Computed values

Task: estimate the r2SCAN result for SmCoSi (P4/nmm).
Answer: modulus of elasticity in shear 48 GPa and Young's modulus of elasticity 120 GPa